Calculated properties

Mg<sub>6</sub>S<sub>5</sub>Se in R3; HSE; heat of formation: -1.53 eV per atom
SrMgPdSi<sub>2</sub> in I-4m2, palladium-site platinum, 1 in 5; HSE; density of electronic states g(E) within roughly 0.4 eV on either side of the Fermi level: 0.274 states/eV per atom
V<sub>2</sub>Sn<sub>2</sub>S<sub>3</sub>Se<sub>5</sub>, neutral missing sulfur atom (site 1 of 3) in a sheet, 36-atom cell, from the pure elements; r²SCAN; ΔE<sub>f</sub>: -0.52 eV
Zn<sub>4</sub>CdS<sub>3</sub>Se<sub>2</sub> in Immm; GGA-PBEsol; average volume per atom: 17.6 Å3/atom
BaMgCu in P4/nmm; r²SCAN; a-axis length: 4.360 Å; unit cell dimension c: 9.575 Å
Ca2LaRuO6 in R-3, Re substituting for Ru, 1 in 4; WC (remark: doubtful: it includes the strain energy of another functional's geometry); substitution energy E<sub>sub</sub>: -2.59 eV
Ba<sub>5</sub>Sr<sub>4</sub>Mg in P4/mmm; GGA-PBEsol; heat of formation: 0.00 eV per atom
TiS<sub>5</sub> in Cmcm, isolated sheet, 2 layers; r²SCAN; calculated E<sub>gap</sub>: 0.00 eV